Calculated properties

1. NiTa (P4/nmm): HSE06 average volume per atom 14 A^3/atom
2. InB3P4 (R3m), at p = 10 GPa: r²SCAN average volume per atom 13 A^3/atom
3. GaBNAs (P-6m2), -3% isotropic strain within the (0001) plane: HSE06+D3 average volume per atom 16 A^3/atom
4. Zn2SnHgTe4 (I-4): HSE12+SOC average volume per atom 34 A^3/atom